Computed values

crystal  space group  case  method  calculated bandgap [eV]
Hf1 S2 Se4 Zr2  P3m1, No. 156  -  LDA (VWN)  0.22
Fr1 Rb2 Ta1 Te4  P-42c, No. 112  33% unlike-species pairs, P222 ordering  HSE06 hybrid DFT  2.13